La2Ni4Ga3 in No. 64 by r²SCAN => absorption of a small sphere in water (400 to 700 nm) 15 μm²/μm³, absorption of a small sphere in water (700 to 1350 nm) 5.2 μm²/μm³
Hf4N in No. 221 by r²SCAN => absorption of a small sphere in water (400 to 700 nm) 15 μm²/μm³, absorption of a small sphere in water (700 to 1350 nm) 5.6 μm²/μm³
YAgIn3 in I4mm by r²SCAN => absorption of a small sphere in water (400 to 700 nm) 10 μm²/μm³, absorption of a small sphere in water (700 to 1350 nm) 3.7 μm²/μm³
BaCaPd4Sn2 in No. 187 by r²SCAN => absorption of a small sphere in water (400 to 700 nm) 33 μm²/μm³, absorption of a small sphere in water (700 to 1350 nm) 6.0 μm²/μm³
LaNiSb in No. 194 by r²SCAN => absorption of a small sphere in water (400 to 700 nm) 16 μm²/μm³, absorption of a small sphere in water (700 to 1350 nm) 5.6 μm²/μm³
CaAg3In2 in C2/m by r²SCAN => absorption of a small sphere in water (400 to 700 nm) 18 μm²/μm³, absorption of a small sphere in water (700 to 1350 nm) 3.9 μm²/μm³
Ag2Au2Ga3 in No. 12 by r²SCAN => absorption of a small sphere in water (400 to 700 nm) 13 μm²/μm³, absorption of a small sphere in water (700 to 1350 nm) 3.2 μm²/μm³
Ca2Cu2As3 in No. 63 by r²SCAN => absorption of a small sphere in water (400 to 700 nm) 8.2 μm²/μm³, absorption of a small sphere in water (700 to 1350 nm) 13 μm²/μm³
Ca2AgZn7 in No. 115 by r²SCAN => absorption of a small sphere in water (400 to 700 nm) 27 μm²/μm³, absorption of a small sphere in water (700 to 1350 nm) 2.6 μm²/μm³
Zn3Al4 in No. 191 by r²SCAN => absorption of a small sphere in water (400 to 700 nm) 2.9 μm²/μm³, absorption of a small sphere in water (700 to 1350 nm) 0.80 μm²/μm³
MgAuGa in No. 189 by r²SCAN => absorption of a small sphere in water (400 to 700 nm) 14 μm²/μm³, absorption of a small sphere in water (700 to 1350 nm) 3.2 μm²/μm³
MgRu2Si in No. 63 by r²SCAN => absorption of a small sphere in water (400 to 700 nm) 18 μm²/μm³, absorption of a small sphere in water (700 to 1350 nm) 4.0 μm²/μm³
C15 Au2Bi by r²SCAN => absorption of a small sphere in water (400 to 700 nm) 9.0 μm²/μm³, absorption of a small sphere in water (700 to 1350 nm) 4.3 μm²/μm³
ScCo4Zn8 in No. 139 by r²SCAN => absorption of a small sphere in water (400 to 700 nm) 15 μm²/μm³, absorption of a small sphere in water (700 to 1350 nm) 5.7 μm²/μm³
Rh8InSb2 in No. 71 by r²SCAN => absorption of a small sphere in water (400 to 700 nm) 13 μm²/μm³, absorption of a small sphere in water (700 to 1350 nm) 3.0 μm²/μm³
YSc3Rh in No. 59 by r²SCAN => absorption of a small sphere in water (400 to 700 nm) 18 μm²/μm³, absorption of a small sphere in water (700 to 1350 nm) 6.4 μm²/μm³